Simulation summary

With r2SCAN, we obtain for La3NTe3 (Pnma, No. 62) a calculated density of 6.05 g/cm3, an energy relative to competing phases of 32 meV/atom and an E_coh of 5.21 eV/atom.
With r2SCAN, we obtain for ZnBeTe2 (I-42d) a calculated density of 5.38 g/cm3, an energy relative to competing phases of 7 meV/atom and an E_coh of 2.96 eV/atom.
Calculations on Hf2Ti9SbO24 (P2, No. 3) with HSE06 yield a calculated density of 5.60 g/cm3 and an energy relative to competing phases of 50 meV/atom.
With r2SCAN, we obtain for HfFeSn (P63mc, No. 186) a calculated density of 10.48 g/cm3, an energy relative to competing phases of 59 meV/atom, an E_coh of 4.98 eV/atom and a DOS at the Fermi level of 0.39 per eV per atom.
Calculations on tetragonal Fe2B with r2SCAN yield a calculated density of 7.41 g/cm3, an energy relative to competing phases of -28 meV/atom, an E_coh of 5.41 eV/atom and a DOS at the Fermi level of 0.51 per eV per atom. Experiment gives Fe2B (I4/mcm) a density of 7.32 g/cm³ (tetragonal).
With r2SCAN, we obtain for KNaO (P4/nmm, No. 129) a calculated density of 2.67 g/cm3, an energy relative to competing phases of 2 meV/atom and an E_coh of 2.85 eV/atom.
With r2SCAN+rVV10, we obtain for Li2Pb2TeSe2 (R-3m, No. 166) a calculated density of 6.52 g/cm3, an energy relative to competing phases of 35 meV/atom and an E_coh of 3.38 eV/atom.
With r2SCAN, we obtain for LuAu3O6 (C2/m, No. 12) a calculated density of 10.01 g/cm3, an energy relative to competing phases of 69 meV/atom and an E_coh of 4.21 eV/atom.
With r2SCAN+U, we obtain for Zn2FeAl3O8 (R-3m, No. 166) a calculated density of 4.81 g/cm3 and an energy relative to competing phases of 10 meV/atom.
With r2SCAN, we obtain for Co4IrPd4 (P63/mmc, No. 194) a calculated density of 11.86 g/cm3, an energy relative to competing phases of 37 meV/atom, an E_coh of 4.69 eV/atom and a DOS at the Fermi level of 0.61 per eV per atom.
Calculations on KPdSe (P21/c, No. 14) with r2SCAN yield a calculated density of 4.53 g/cm3, an energy relative to competing phases of 92 meV/atom and an E_coh of 3.28 eV/atom.
Calculations on Ca3Ir4Ge13 (Pm-3n, No. 223) with r2SCAN yield a calculated density of 8.24 g/cm3, an energy relative to competing phases of 34 meV/atom, an E_coh of 4.68 eV/atom and a DOS at the Fermi level of 0.35 per eV per atom.
Calculations on CsSc4Ir12Zn2Sn2 (I4/mmm, No. 139) with r2SCAN yield a calculated density of 13.00 g/cm3, an energy relative to competing phases of 98 meV/atom, an E_coh of 5.84 eV/atom and a DOS at the Fermi level of 0.58 per eV per atom.
Calculations on Bi2CdO4 (P21/c, No. 14) with r2SCAN+rVV10 yield a calculated density of 8.55 g/cm3, an energy relative to competing phases of 31 meV/atom and an E_coh of 3.85 eV/atom.
Calculations on CuMg8Hg6MoTe16 (Cm, No. 8) with r2SCAN+rVV10 yield a calculated density of 5.64 g/cm3, an energy relative to competing phases of 89 meV/atom, an E_coh of 2.68 eV/atom and a DOS at the Fermi level of 0.06 per eV per atom.
With HSE06, we obtain for Tm2Hf2O7 (P1, No. 1) a calculated density of 9.82 g/cm3 and an energy relative to competing phases of 34 meV/atom.
With revTPSS, we obtain for CsCl-type ScPt a calculated density of 11.42 g/cm3 and a DOS at the Fermi level of 0.61 per eV per atom.
With r2SCAN, we obtain for Ca2Ti4O7 (I4/mmm, No. 139) a calculated density of 4.07 g/cm3, an energy relative to competing phases of 91 meV/atom, an E_coh of 6.32 eV/atom and a DOS at the Fermi level of 0.29 per eV per atom.
Calculations on Hf2Tl2C (P63/mmc) with r2SCAN yield a calculated density of 13.00 g/cm3, an energy relative to competing phases of 87 meV/atom, an E_coh of 5.39 eV/atom and a DOS at the Fermi level of 0.30 per eV per atom.
With r2SCAN, we obtain for Cu7Se4 (P-43m, No. 215) a calculated density of 6.81 g/cm3, an energy relative to competing phases of 69 meV/atom, an E_coh of 3.50 eV/atom and a DOS at the Fermi level of 0.34 per eV per atom.
With r2SCAN+rVV10, we obtain for Na3Bi3Se4S2 (P-3m1) a calculated density of 5.88 g/cm3, an energy relative to competing phases of 5 meV/atom and an E_coh of 3.19 eV/atom.
Calculations on double perovskite Sr2InSbO6 with r2SCAN yield a calculated density of 6.30 g/cm3, an energy relative to competing phases of -45 meV/atom and an E_coh of 4.98 eV/atom. Experimentally, Sr2InSbO6 (cubic, Fm-3m) has a density of 6.34 g/cm³.
Calculations on Ba2CuNbO6 (Fm-3m, No. 225) with r2SCAN yield a calculated density of 6.68 g/cm3, an energy relative to competing phases of 39 meV/atom and an E_coh of 5.68 eV/atom.
With r2SCANh, we obtain for BiCu15MgZn8Ge7S32 (P-4) a calculated density of 4.42 g/cm3 and an energy relative to competing phases of 26 meV/atom.
With r2SCAN, we obtain for MnFe3Co4 (Im-3m, No. 229) a calculated density of 8.27 g/cm3, an energy relative to competing phases of -2 meV/atom, an E_coh of 4.75 eV/atom and a DOS at the Fermi level of 0.17 per eV per atom.
Calculations on RbF (P63/mmc, No. 194) (no spin) with r2SCAN yield a calculated density of 3.91 g/cm3 and an E_coh of 3.65 eV/atom. In experiments on RbF (Fm-3m), the cohesive energy is 169.8 kcal/mol, or 3.682 eV per atom. In experiments on RbF (NaCl structure, Fm-3m), the density is 3.8665 g/cm³.
Calculations on Co2Te2BrCl (Pmm2, No. 25) with r2SCAN+rVV10 yield a calculated density of 6.07 g/cm3, an energy relative to competing phases of 154 meV/atom, an E_coh of 3.33 eV/atom and a DOS at the Fermi level of 0.16 per eV per atom.
Calculations on Rb7Al6Si6 (I4mm, No. 107) with r2SCAN+rVV10 yield a calculated density of 2.47 g/cm3, an energy relative to competing phases of 61 meV/atom, an E_coh of 3.07 eV/atom and a DOS at the Fermi level of 0.32 per eV per atom.
With r2SCAN+U, we obtain for Ca4Ni4CrO3(PO4)(P2O7)3 (P1) a calculated density of 3.66 g/cm3.
With r2SCAN+U, we obtain for BaLa2O4 (R-3m, No. 166) a calculated density of 6.37 g/cm3 and an energy relative to competing phases of 15 meV/atom.
With r2SCAN, we obtain for Sc8RuPd5CuHg (P4/nmm, No. 129) a calculated density of 7.24 g/cm3, an E_coh of 4.70 eV/atom and a DOS at the Fermi level of 0.547 per eV per atom.
Calculations on MgCd2Se3 (Cmc21, No. 36) with r2SCAN+rVV10 yield a calculated density of 4.88 g/cm3, an energy relative to competing phases of 8 meV/atom and an E_coh of 3.06 eV/atom.